Computed values

| Formula | Symmetry | Method | Reflectance (450 nm) [%] | Reflectance (550 nm) [%] | Reflectance (633 nm) [%] | Reflectance (650 nm) [%] |
|---|---|---|---|---|---|---|
| Ti6CN2 | P42/mnm | r2SCAN | 46 | 47 | 47 | 47 |